{"formula": "Al4N3Cl3", "case": "nanosheet, with the lattice vectors of Ga4N3Cl3", "xc": "DFT-PBE", "m_e* [m0]": 0.41}